DFT results

Compound & Symmetry & Theory & Mean distance from Cd to its 12 nearest neighbours [Å] & Mean distance from Al to its 12 nearest neighbours [Å] \\
\hline
CdAlZn$_{4}$Ti$_{6}$ & C2/m, #12 & DFT (PBEsol) & 2.821 & 2.799 \\